First-principles data

## Si2H6/β-Si3N4(0001) (clean surface), coverage 0.67 per nm², reacted: split into SiH2 (on N and Si), H (on Si) and SiH3 (on N and Si), 1 Si-H and 1 Si-Si bonds opened
rev-vdW-DF2//r2SCAN+rVV10 results
remark: not checked against measurements; the surface is metastable, as it has a lower form; other products may be lower
energy change on reactive adsorption of the gas-phase molecule (negative if exothermic): -6.41 eV

## F2 adsorbate on a clean wurtzite ZnO(10-10) slab, coverage 0.75 per nm², reacted: split into 2 × F (on Zn), 1 F-F bond opened
RPBE-D3//r2SCAN+rVV10 results
remark: not checked against measurements; the gap nearly closes, so it's sensitive to the cell and method
energy change on reactive adsorption of the gas-phase molecule (negative if exothermic): -3.58 eV

## WCl5 on pristine cubic (bixbyite) In2O3(111), coverage 0.56 per nm², reacted: split into WCl4 (on In and O) and Cl (on In), 1 W-Cl bond opened
r2SCAN+rVV10 results
remark: not checked against measurements; other products may be lower
energy change on reactive adsorption of the gas-phase molecule (negative if exothermic): -3.41 eV

## acetylacetone (enol) adsorbed on bare amorphous Al2O3, coverage 0.90 per nm², reacted: split into C5H7O2 (on Al) and H (on O), 1 O-H bond opened
rev-vdW-DF2//r2SCAN+rVV10 results
remark: not checked against measurements; one small patch, and a learned potential made the glass; other products may be lower
energy change on reactive adsorption of the gas-phase molecule (negative if exothermic): -2.81 eV